First-principles data

orthorhombic C2 Ni1 Y1 (Amm2), (010) surface plane, 6.7 Å thin film by DFT-LDA → electronic DOS in a window of about ±0.2 eV centered on the Fermi energy 0.533 states/eV per atom
monoclinic Cu2 S3 Sn1 (Cc), (010) surface plane, 5.7 Å thin film by SCAN → EA 4.98 eV
monoclinic Al1 As8 Ga7 (Pm), substitutional tellurium on the arsenic site (site 1 of 6), 1-in-16 replacement by DFT-LDA (remark: doubtful: it includes the strain energy of another functional's geometry) → ΔE_sub 0.92 eV
trigonal C1 Ge3 (P3m1) by r²SCAN → electronic DOS in a window of about ±0.2 eV centered on the Fermi energy 0.153 states/eV per atom, mean Fermi speed 4.675 10⁵ m/s
fluorite-type NiSi2, (111) surface plane, 9.3 Å thin film by DFT-LDA → electronic DOS in a window of about ±0.2 eV centered on the Fermi energy 0.354 states/eV per atom
cubic Co7 Ge6 Ti4 (Im-3m), neutral germanium on the cobalt site (6-fold site), relative to the pure elements, supercell of 34 atoms by MS2 (remark: doubtful: it includes the strain energy of another functional's geometry) → formation energy 4.67 eV
tetragonal In1 O8 Si2 V1 (I-4m2), neutral silicon vacancy (site 1 of 2), 36-atom simulation cell by GGA-PBE → mean radial shift ⟨Δr⟩ of the defect's first neighbours (negative if inward) 0.235 Å, largest host-atom relaxation distance 0.700 Å
Ti4NbN5 (C2/m), O substituting for N (next to 2 Nb and 4 Ti), 1 in 15 by GGA-PBEsol → electronic DOS in a window of about ±0.4 eV centered on the Fermi energy 0.420 states/eV per atom